First-principles data

HfPtSi (space group F-43m); GW (G0W0@PBEsol); theoretical VBM–CBM gap 1.68 eV
orthorhombic MoWTe4 (space group Pmma), +1% uniaxial strain along [001], other dimensions held; r2SCAN meta-GGA; theoretical VBM–CBM gap 0.88 eV
PtNiSi2 (space group Pmc21), -1% biaxial strain in the (010) plane; DFT-LDA; theoretical VBM–CBM gap 0.00 eV
tetragonal RuCaSrO4 (space group I4mm); DFT-LDA; theoretical VBM–CBM gap 0.00 eV
cubic PbCoNb (space group F-43m), +1.5% biaxial strain in the (110) plane; WC; theoretical VBM–CBM gap 0.91 eV
trigonal Ga2PAs (space group P3m1); HSE06@PBE; theoretical VBM–CBM gap 1.71 eV [measured: GaP0.5As0.5 (alloy, F-43m): band gap 2.05 eV]
tetragonal Pt2NCl (space group P42); DFT (PBE); theoretical VBM–CBM gap 0.00 eV
tetragonal Mn2Sr2O5 (space group P4/mmm), spins alternating (100) planes; DFT (PBE); theoretical VBM–CBM gap 0.00 eV
HfSnCl6 (space group P312), at 3 GPa; r2SCAN meta-GGA; theoretical VBM–CBM gap 2.94 eV
tetragonal SnBaO2Se (space group P4/mmm); PBE+D3(BJ); theoretical VBM–CBM gap 0.00 eV
rhombohedral barium titanate, +1.5% biaxial strain in the (0001) plane; DFT (PBEsol); theoretical VBM–CBM gap 2.38 eV [measured: BaTiO3 (P4mm): band gap 3.3 eV (n-type)]
trigonal Rh2PtRu3 (space group P3m1), -3% biaxial strain in the (0001) plane; DFT (PBE); theoretical VBM–CBM gap 0.00 eV